Computed values

crystal & symmetry & method & remark & result \\
\hline
CsSeTe$_{2}$ & P$\bar{1}$ & r²SCAN+rVV10 & - & computed direct gap E$_{g}$^dir 0.54 eV; computed E$_{g}$^SOC 0.31 eV \\
Er$_{2}$LaTe$_{6}$Tl$_{3}$ & C2/m & HSE06 hybrid DFT & 4f levels left out & computed direct gap E$_{g}$^dir 1.68 eV; computed E$_{g}$^SOC 0.98 eV; computed minimum direct band gap with spin-orbit coupling 1.48 eV \\
Br$_{6}$CaKSc & P$\bar{3}$1c & HSE06 hybrid DFT & - & computed direct gap E$_{g}$^dir 4.84 eV; computed E$_{g}$^SOC 4.71 eV; computed minimum direct band gap with spin-orbit coupling 4.73 eV \\
Rb3KCl4 & Pm-3m & HSE06 hybrid DFT & - & computed direct gap E$_{g}$^dir 6.37 eV; computed E$_{g}$^SOC 6.33 eV \\
Na6H5F & C2/m & HSE06 hybrid DFT & - & computed direct gap E$_{g}$^dir 5.50 eV; computed E$_{g}$^SOC 5.23 eV \\
Y14Ge4O29F5 & P1 & HSE06 hybrid DFT & - & computed direct gap E$_{g}$^dir 2.23 eV \\
P$_{4}$Si$_{2}$Sr$_{3}$ & C2/c & HSE06 hybrid DFT & - & computed direct gap E$_{g}$^dir 1.78 eV; computed E$_{g}$^SOC 1.56 eV \\
F$_{6}$PTl & R$\bar{3}$m & HSE06 hybrid DFT & - & computed direct gap E$_{g}$^dir 7.52 eV; computed E$_{g}$^SOC 6.83 eV; computed minimum direct band gap with spin-orbit coupling 7.14 eV \\
Pd$_{3}$S$_{8}$V$_{2}$ & P$\bar{3}$m1 & HSE06 hybrid DFT & - & computed direct gap E$_{g}$^dir 2.25 eV; computed E$_{g}$^SOC 1.71 eV \\
CrLiP$_{2}$S$_{6}$ & C2/c & HSE06 hybrid DFT & - & computed direct gap E$_{g}$^dir 3.04 eV \\
AcBiO$_{6}$Ti & P$\bar{3}$1c & HSE06 hybrid DFT & - & computed direct gap E$_{g}$^dir 3.34 eV; computed E$_{g}$^SOC 3.31 eV; computed minimum direct band gap with spin-orbit coupling 3.31 eV \\
Bi$_{2}$Cl$_{8}$Mn & C2/m & HSE06 hybrid DFT & - & computed direct gap E$_{g}$^dir 3.50 eV; computed E$_{g}$^SOC 2.67 eV \\
PdSnI4 & C2/c & r²SCAN+rVV10 & - & computed direct gap E$_{g}$^dir 1.24 eV; computed E$_{g}$^SOC 0.99 eV \\
Cs5AuO2(CO3) & Pmm2 & HSE06 hybrid DFT & - & computed direct gap E$_{g}$^dir 2.31 eV; computed E$_{g}$^SOC 2.19 eV; computed minimum direct band gap with spin-orbit coupling 2.28 eV \\
BrF$_{4}$Ru & P1 & HSE06 hybrid DFT & - & computed direct gap E$_{g}$^dir 0.44 eV \\
CePuSe$_{4}$Tl$_{2}$ & P2/m & HSE06 hybrid DFT & - & computed direct gap E$_{g}$^dir 2.22 eV \\
PbHgNpCl6 & P-31c & HSE06 hybrid DFT & - & computed direct gap E$_{g}$^dir 1.44 eV \\
RbAtBr2 & R-3m & HSE06 hybrid DFT & - & computed direct gap E$_{g}$^dir 2.91 eV; computed E$_{g}$^SOC 2.30 eV; computed minimum direct band gap with spin-orbit coupling 2.46 eV \\
Ba4AsPCl2 & P2/m & r²SCAN+rVV10 & - & computed direct gap E$_{g}$^dir 1.26 eV \\
RbTl2PaSe4 & P2/m & HSE06 hybrid DFT & - & computed direct gap E$_{g}$^dir 1.71 eV; computed E$_{g}$^SOC 0.99 eV; computed minimum direct band gap with spin-orbit coupling 1.38 eV \\
Cl$_{8}$Fe$_{2}$Tc & C2/m & HSE06 hybrid DFT & - & computed direct gap E$_{g}$^dir 1.69 eV \\
AsCdLaO & P4/nmm & HSE06 hybrid DFT & - & computed direct gap E$_{g}$^dir 1.84 eV; computed E$_{g}$^SOC 1.74 eV \\
C$_{14}$H$_{24}$AuKN$_{2}$O$_{6}$S$_{2}$ & P$\bar{1}$ & HSE06 hybrid DFT & - & computed direct gap E$_{g}$^dir 4.81 eV; computed E$_{g}$^SOC 4.74 eV; computed minimum direct band gap with spin-orbit coupling 4.77 eV \\
C$_{3}$H$_{2}$Cl$_{3}$N$_{3}$ & P2$_{1}$/c & HSE06 hybrid DFT & - & computed direct gap E$_{g}$^dir 4.67 eV; computed E$_{g}$^SOC 4.65 eV \\